* c-In₂O₃, Br substituting for O, charge +2, spin 1/2, about C1 symmetry, nucleus: In with 4 O at 2.05 to 2.13 Å and 1 Br at 2.48 Å, 2.54 Å from the atom with the most spin: HSE06 C_Q(¹¹⁵In) 353 MHz, electric field gradient asymmetry parameter 0.35, spin density integrated over the atom's Voronoi cell -0.002 electrons, site-projected net spin of s character (PAW sphere) -0.001 electrons, atomic p spin population ρ_p (PAW sphere) -0.003 electrons, integrated d spin density inside the atomic PAW sphere 0.001 electrons